Computed values

According to r2SCAN+rVV10, one Ne atom in glassy SiO₂ (one amorphous cell, at its Si9O9 ring bottleneck, nearest atom 2.62 Å from the center in the gas-free matrix, minimum penetrant–matrix distance Ne–O 2.69 Å) (remark: a learned potential made the glass) has a hopping distance for the barrier crossing of 3.6 Å, a maximum host-atom displacement between the endpoints of the migration step of 0.0 Å, a ΔE‡ for that one hop from the shallower to the deeper site (coarser settings) of 0.06 eV and a single-hop migration barrier from the deeper site (coarser settings) of 0.09 eV.